Simulation summary

RbLaZnTe3 in Cmcm; r2SCAN+rVV10; average net Bader charge per Rb atom: 0.80 e; average net Bader charge per La atom: 1.75 e; average net Bader charge per Zn atom: 0.51 e; average net Bader charge per Te atom: -1.02 e